[DFT-PBEsol] GaB3SbN3 (R3m): electron effective mass = 0.98 m_e
[DFT-PBE] Mg2TiSiO6 (R3), -1% axial strain in the [1-100] direction: electron effective mass = 2.18 m_e
[PBE+D3(BJ)] Sn2SSe3 (P3m1), biaxially strained by -0.75% in the (0001) plane: electron effective mass = 0.29 m_e
[DFT (LDA)] indium gallium aluminum nitride (InGaAl2N4) (Pm): electron effective mass = 0.21 m_e
[DFT-PBE] α-CsPbI3: electron effective mass = 0.18 m_e
[GLLB-SC] Ge3Si3N8 (R3), biaxially strained by -1.5% in the (0001) plane: electron effective mass = 0.35 m_e
[DFT-PBE] SrC2-II (C2/c), -2% axial strain in the [001] direction: electron effective mass = 0.52 m_e
[r2SCAN+D3(BJ)] barium oxide (BaO) (P4/nmm), lattice fixed to that of PbO: electron effective mass = 0.52 m_e [lab value: unstrained BaO (phase not stated): electron mass 0.59 m_e (600 K, Hall mobility)]
[GFN1-xTB (tight binding)] zirconium titanium oxide (ZrTi3O8) (C222), [001] axis strained by +3%, remaining dimensions unchanged (remark: doubtful): electron effective mass = 1.38 m_e
[TPSS] magnesium hafnium oxide (MgHf2O5) (Cmcm) (remark: doubtful): electron effective mass = 1.64 m_e
[DFT (LDA)] Sc4InN5 (R-3m), +0.5% uniaxial strain along [11-20] (remark: doubtful): electron effective mass = 0.35 m_e
[DFT-PBE] sodium yttrium gold chloride (Na2YAuCl6) (Fm-3m), pressure: 2 GPa: electron effective mass = 0.41 m_e
[TPSS] lead titanium tin oxide (PbTi2SnO6) (P4/mmm) (remark: doubtful): electron effective mass = 0.66 m_e
[PW91] SnGeSi2O8 (P1), -1.2% biaxial strain in the (001) plane: electron effective mass = 0.62 m_e
[DFT (LDA)] lead hafnium zirconium oxide (Pb2HfZrO6) (Fm-3m): electron effective mass = 0.27 m_e
[DFT-PBEsol] LaSiGeTaO8 (I-4m2), biaxially strained by +1.5% in the (100) plane (remark: doubtful): electron effective mass = 2.02 m_e
[DFT-PBE] lithium tantalum niobium oxide (Li2TaNbO6) (C2), biaxially strained by -4.5% in the (001) plane: electron effective mass = 1.22 m_e
[PBE+D3(BJ)] ZnSiN2 (R3m): electron effective mass = 0.22 m_e
[WC] Sr2MgB2O6 (C2/m), +1.5% biaxial strain in the (010) plane, other dimensions held: electron effective mass = 0.45 m_e
[TPSS] Zn4S2SeTe (Pmm2), biaxially strained by -1% in the (010) plane: electron effective mass = 0.14 m_e
[DFT-PBE] Mg2TiGeO6 (R3), lattice fixed to that of Mg2SnGeO6: electron effective mass = 1.24 m_e
[DFT-PBE] gallium aluminum oxide (GaAlO3) (R3c), biaxially strained by +0.5% in the (0001) plane: electron effective mass = 0.34 m_e
[revPBE] InAlN2O8 (C2): electron effective mass = 0.67 m_e
[DFT-PBE] Ge3SnO8 (Immm): electron effective mass = 0.20 m_e